First-principles data

Crystal & Case & Functional & Remark & Dissociation energy D_0 [eV] \\
\hline
gas-phase dissociation MgCp(SiH3)⁺ → Mg(SiH3) + Cp⁺ & - & ωB97M-V//ωB97X-D3(BJ) & not checked against measurements & 3.69 \\
the gas-phase dissociation SnH3(hmds)⁺ → SnH2(hmds)⁺ + H & hmds: bis(trimethylsilyl)amido & ωB97M-V//ωB97X-D3(BJ) & not checked against measurements & 1.67 \\
the gas-phase dissociation ScCl2(NiPr2)⁻ → ScCl(NiPr2)⁻ (rearranged) + Cl & - & ωB97M-V//ωB97X-D3(BJ) & not checked against measurements & 5.59 \\
gas-phase dissociation HfF2(NMe2)⁺ → HfF2 + NMe2⁺ (rearranged) & - & ωB97M-V//ωB97X-D3(BJ) & not checked against measurements; the spin-orbit correction may lower a closed shell slightly too much & 2.75 \\
the gas-phase dissociation CoFCl(tmeda)⁺ → CoFCl + tmeda⁺ & tmeda: tetramethylethylenediamine & ωB97M-V//ωB97X-D3(BJ) & not checked against measurements & 1.81 \\
the gas-phase dissociation PMe2(NEtMe)⁺ → PMe2⁺ + NEtMe & - & ωB97M-V//ωB97X-D3(BJ) & not checked against measurements & 3.61 \\
formation of the Cl⁺ fragment ion from gaseous LaCl$_3$(CO)⁺ by neutral loss of LaCl$_2$(CO) & - & ωB97M-V//ωB97X-D3(BJ) & not checked against measurements & 7.97 \\
gas-phase dissociation Cu(OH)(iPr-amd)⁻ (rearranged) → Cu(OH) + iPr-amd⁻ & iPr-amd: N,N'-diisopropylacetamidinato & ωB97M-V//ωB97X-D3(BJ) & not checked against measurements; the double hybrid and the other functionals disagree & 3.15 \\